Computed values

| Crystal | Symmetry | Case | Theory | Remark | Result |
|---|---|---|---|---|---|
| reaction IrI₄(g) + e⁻ → IrI₃⁺(g) + I(g) + 2e⁻ | - | - | CCSD(T)//ωB97X-D3(BJ) | not checked against measurements; includes a large, rough spin-orbit shift; a ground state's spin is unsure | thermochemical threshold at 0 K 9.90 eV |
| gas-phase negative ion formation via e⁻ + NFBr₂ → NFBr + Br⁻ | - | - | CCSD(T)//ωB97X-D3(BJ) | not checked against measurements | thermochemical threshold at 0 K -2.11 eV |
| α-quartz SiO₂ | P3₂21 | Os_Si, μ_tot(q = 0) = 0 μB, μ_tot(q = -1) = 1 μB, q = -1 in a metastable atomic configuration | HSE06 + one-dimensional multiphonon theory | the spin is unsure; a lower electronic state was found; the carrier changes its orbital on the way; from an extrapolated curve; depends on where the coupling is taken; such values missed their lab check badly, and real capture can be far faster | electron capture cross-section σ_n at 300 K via direct multiphonon emission, defect charge q = 0 before capture 2.7e-17 cm²; electron capture cross-section σ_n at 150 K via direct multiphonon emission, defect charge q = 0 before capture 2.4e-17 cm²; electron capture cross-section σ_n at 450 K via direct multiphonon emission, defect charge q = 0 before capture 3e-17 cm²; direct multiphonon electron capture coefficient at 300 K for the defect in charge state 0 4.6e-10 cm³/s; apparent activation energy for thermally activated electron capture, from σ_n(T) near 300 K, capture at charge 0 0.01 eV |
| reaction IrCp(CO)2(g) + 15/2 H2(g) → Ir(s) + 2 CO(g) + 5 CH4(g) | - | - | RPBE//rev-vdW-DF2 | this method missed its lab check, putting depositions too far uphill | reaction energy (electronic) -5.26 eV; reaction Gibbs energy at 200 °C with all gaseous species at partial pressures of 1 bar -3.74 eV; reaction Gibbs energy at 300 °C with all gaseous species at partial pressures of 1 bar -3.64 eV; reaction Gibbs energy at 400 °C with all gaseous species at partial pressures of 1 bar -3.51 eV |
| wurtzite AlN | - | Si_N, q = -1 | GGA-PBEsol | - | minimum principal value of the onsite force-constant tensor Φ_ii of the silicon atom 21.1 eV/Å²; intermediate principal on-site spring constant k_mid of silicon 22.3 eV/Å²; largest eigenvalue of the on-site force-constant matrix of Si 22.3 eV/Å² |
| cleavage of the IrFCl₂–Cl bond in gas-phase IrFCl₃ | - | - | PBE0-D3(BJ)//ωB97X-D3(BJ) | not checked against measurements | ΔE_diss(0 K) 2.52 eV |
| a-InGaO (In:Ga = 1:2) | - | O atom (bonded to 2 In and 1 Ga; 2.81 Å from the defect) at an O vacancy (charge 0; the missing O was bonded to 1 In and 2 Ga; nearest metals Ga at 1.6 Å, Ga at 1.8 Å, In at 2.2 Å, Ga at 3.2 Å and Ga at 3.5 Å) | LAK on r2SCAN geometries | such values missed their lab check; a learned potential made the glass | oxygen-17 quadrupolar coupling C_Q 3.54 MHz |
| amorphous Al₂O₃ with 7.2×10¹⁴ OH/cm² | - | reaction SiMe2(C2H4CF3)(NMe2) → SiMe2(C2H4CF3)* + NMe2* (SiMe2(C2H4CF3)(NMe2) = (dimethylamino)dimethyl(3,3,3-trifluoropropyl)silane), A = 1.11 nm² per cell | r2SCAN+rVV10 | one patch of a glass that a learned potential made; other bonds change too; the slab has a lower form | Si-O distance of the bond formed in the reaction, in the product geometry 1.77 Å; N-Al distance of the bond formed in the reaction, in the product geometry 1.82 Å |
| pseudomorphic Ru on Nb(100) | - | 2 monolayers | r2SCAN+rVV10 | - | work function 4.80 eV; min. distance, first deposited layer to substrate niobium atoms 2.80 Å; atoms-in-molecules (AIM) charge per atom of the first layer -0.48 e; absolute Hirshfeld spin moment per atom of the top layer 0.00 μB; surface-layer d-band centre with respect to the Fermi level -1.45 eV |
| CO⁺ + CoI(CO) + 2e⁻ fragmentation channel of gas-phase CoI(CO)₂ under electron impact | - | - | r2SCAN-D4//ωB97X-D3(BJ) | not checked against measurements | thermochemical threshold at 0 K 15.16 eV |
| amorphous 2:1:2 indium-gallium-zinc oxide | - | Zn atom (with a share of the trapped electrons; neighbours O at 1.97, 2.02 and 2.19 Å; nearest metal Ga at 2.55 Å; 1.58 Å from the defect) at an O vacancy (charge 0; the missing O was bonded to 1 In, 1 Ga and 1 Zn; nearest metals Ga at 1.5 Å, Zn at 1.6 Å, In at 2.2 Å, Zn at 3.3 Å and Zn at 3.4 Å) | HSE06 on r2SCAN geometries | such values missed their lab check; a learned potential made the glass | nuclear quadrupole coupling constant C_Q of ⁶⁷Zn 20.6 MHz; electric field gradient asymmetry parameter 0.58 |
| gas-phase reaction LaCl2(OMe) → LaCl2 + OMe | - | - | PBE0-D3(BJ) | - | La-O bond length to the leaving ligand in the reactant 2.075 Å; total Mayer-Wiberg bond order to the leaving ligand 1.16; k_rel (relaxed force constant) of the bond undergoing dissociation 283 N/m; net Bader charge on the leaving group in the reactant -0.65 e; D_e to unrelaxed fragments 490 kJ mol⁻¹ |
| gas-phase addition pathway from Ta((CH₃)₃CN)(N(CH₃)₂)3 + CH₃OH to Ta((CH₃)₃CNH)(N(CH₃)₂)3(CH₃O) | - | - | ωB97X-D3(BJ) | - | H···O separation in the product after cleavage of this bond 3.69 Å; MBO of the broken H–O bond in the product 0.00; d(Ta–O) of the new bond in the product 1.96 Å; Mayer bond order between the newly bonded Ta and O atoms in the product 0.96; d(H–N) of the new bond in the product 1.01 Å; Mayer bond order between the newly bonded H and N atoms in the product 0.91 |
| fluorine interstitial defect in amorphous In-Ga-Zn oxide of metal composition In:Ga:Zn = 1:1:4 | - | site where it relaxes to a fluoride ion in the -1 charge state, F coordinated to Zn (1.92 Å) and In (2.11 Å), Fermi level at the CBM, relative to ½F₂ | DD-PBE0 | a learned potential made the glass; not checked against measurements; one site in one model | ΔE_f (charge -1) -3.39 eV |
| freestanding (101̄0)-oriented film of wurtzite GaN (P63mc, 6 cation layers thick) | - | 2×1 in-plane cell, uptake of 1 NH₃ per face per 33 Å² | r2SCAN+rVV10 | not checked against measurements | mean cation–anion bond length in cation layer 1 (numbered from the surface, average of the two faces) 1.923 Å; mean cation–anion bond length in cation layer 2 (numbered from the surface, average of the two faces) 1.949 Å; mean cation–anion bond length in cation layer 3 (numbered from the surface, average of the two faces) 1.948 Å |
| isolated neutral Cl–Se diatomic system | - | lowest electronic state found, unrestricted calculation | scalar-relativistic r2SCAN | - | ⟨S²⟩ value at R = 1.1 Å 0.76; ⟨S²⟩ value at R = 1.2 Å 0.76; ⟨S²⟩ value at R = 1.3 Å 0.76; ⟨S²⟩ value at R = 1.4 Å 0.76; ⟨S²⟩ value at R = 1.5 Å 0.76; ⟨S²⟩ value at R = 1.6 Å 0.76 |
| MoH2Cp2 adsorbed on Mo(111) | - | - | rev-vdW-DF2 | this method missed its lab check; some starts fell apart, so it may be short-lived | adsorption energy E_ads (negative = bound) -3.71 eV; E_form (ref. Mo(s), CH₄(g), H₂(g)) 8.08 eV |
| subsurface interstitial B under the Al-terminated Al3Ta(110) surface | - | 1.4 B atoms/nm², most stable site 2.15 to 5 Å deep | rev-vdW-DF2 | - | maximum relaxation distance of any host atom 0.29 Å; energy cost of distorting the host lattice 0.73 eV |
| GaN (space group P6_3mc) doped with 6.1×10²⁰ cm⁻³ of Ge replacing 1.39% of the N atoms | - | periodic dopants in the neutral charge state, lattice vectors of the r2SCAN-relaxed undoped host, spin-orbit effects omitted | r²SCAN | not checked against measurements | doping-induced valence-band-edge shift ΔE_v for the lowest split component (majority spin) -0.067 eV; spectral weight w of the lowest-lying sublevel of the majority-spin valence-band edge 76 %; majority-spin VB edge shift (doped − undoped), second-lowest split level 0.740 eV; majority-spin spectral weight of the second-lowest level of the split valence band edge 15 % |
| third transition state in the aqueous cleavage of the Si-H bond of Si(NH2)3-H (a cluster model of hydrogen-rich nitride or polysilazane) by OH⁻ | - | 3 further explicit waters, etchant at 1 mol/L, associative path; at this point: H transfer | B3LYP-D4/C-PCM | - | Si–H distance to the leaving group 3.388 Å; absolute value of the imaginary frequency 1256 cm⁻¹ |
| amorphous In-Zn oxide (In:Zn = 5:1) | - | O atom (bonded to 2 In and 1 Zn; 2.75 Å from the defect) at an O vacancy (charge 0; the missing O was bonded to 1 In and 2 Zn; nearest metals In at 1.7 Å, Zn at 1.7 Å, Zn at 2.6 Å, In at 3.5 Å and In at 3.6 Å) | LAK on r2SCAN geometries | such values missed their lab check; a learned potential made the glass | oxygen-17 quadrupolar coupling C_Q 4.52 MHz |
| gas-phase dissociation AlH3(NHMe2)⁺ → AlH2(NHMe2)⁺ + H | - | - | ωB97M-V//ωB97X-D3(BJ) | not checked against measurements | dissociation energy (T = 0 K) 0.31 eV |
| C solute atom in the Σ9 (221)/[11̄0] symmetric tilt GB of face-centred cubic Cu | - | energetically preferred interstitial position, 0.77 nm² of boundary area per solute atom | r²SCAN | this method missed its lab check | segregation energy from interstitial solution in bulk copper (negative when the solute is bound) -0.70 eV |
| gas-phase negative ion formation via e⁻ + AuBr₂ → AuBr + Br⁻ | - | - | r2SCAN-D4//ωB97X-D3(BJ) | not checked against measurements; includes a large, rough spin-orbit shift | thermochemical threshold at 0 K -0.64 eV |